Simulation summary

Calculations on tetragonal CuGa2AsSe2 (No. 119) with DFT (PBEsol) yield an energy of formation of -0.40 eV per atom.

With M06-SX, we obtain for tetragonal ZnPtNi2N (No. 123) a calculated band gap of 0.00 eV.

With MACE-MPA-0 (machine-learned potential), we obtain for monoclinic Zr2NiGe (No. 11) an energy of formation of -0.67 eV per atom.

With r²SCAN-L, we obtain for tetragonal Mg3Pt2Au (No. 123) a calculated band gap of 0.00 eV.

Calculations on tetragonal Zr2Co (No. 140) with HSE06 hybrid DFT yield a lowest optical phonon at the zone centre (negative if imaginary) of 94.09 cm⁻¹.

Calculations on trigonal Cd6Se5S (No. 157) with r2SCAN meta-GGA yield a volume of 28.3 Å³ per atom.

With r2SCAN meta-GGA, we obtain for tetragonal Nb3W2 (No. 139) (remark: without LO-TO splitting) a top optical phonon of 247 cm⁻¹.

With optB88-vdW, we obtain for monoclinic TaV3CN (No. 8) (remark: doubtful: the cells may differ in a second way, such as a distortion that only some of them made, so their differences needn't come from the stated change) a density of states within about 0.2 eV of the Fermi level of 0.561 states/eV per atom.